Calculated properties

formula; symmetry; functional; magnetic moment per atom [Bohr magnetons per atom]
B1 La1 N2; No. 36; r2SCAN+rVV10; 0.00